DFT results

Compound, Space group, Case, Theory, Remark, "Segregation energy (on the site nearest the fault plane, negative if bound) [eV]", Change in the fault energy per 1% of sites (estimated for a dilute random solution) [mJ/m²]
hexagonal gallium nitride, P6₃mc, "P solute atom at an N lattice site near the I2 SF on (0001), in the q = 0 charge state", r²SCAN, not checked against measurements, -0.094, -2.5